First-principles data

When a Pt(Al) center in alpha-alumina [R-3c] (charge -2, spin 1/2, about C1 symmetry, nucleus: Pt with 3 O at 2.01 to 2.12 Å, part of the defect and with the most spin) is calculated with DD-PBE0 on HSE06 geometries (remark: transition-metal guests' couplings missed their lab check; this charge is never the stable one; much of the isotropic part may be the PAW potential's error; the orbital term is left out, and may be large), the ¹⁹⁵Pt isotropic hyperfine constant is 144 MHz.
When a Pt(Ti) center in tetragonal strontium titanate [I4/mcm] (charge +1, spin 1/2, about C1 symmetry, nucleus: Pt with 6 O at 1.93 to 1.99 Å, part of the defect and with the most spin) is calculated with PBEsol on HSE06 geometries (remark: transition-metal guests' couplings missed their lab check; much of the isotropic part may be the PAW potential's error; some of the distortion may be the host's own; the orbital term is left out, and may be large), the ¹⁹⁵Pt isotropic hyperfine constant is -522 MHz.
We ran DD-PBE0 on HSE06 geometries on a Pt(Ga) center in zinc-blende gallium phosphide [F-43m] (charge +1, spin 1, about Cs symmetry, nucleus: Pt with 4 P at 2.31 to 2.34 Å, part of the defect and with the most spin) (remark: transition-metal guests' couplings missed their lab check; the ground state is unsure; much of the isotropic part may be the PAW potential's error; the orbital term is left out, and may be large) and found that its ¹⁹⁵Pt isotropic hyperfine constant is -408 MHz.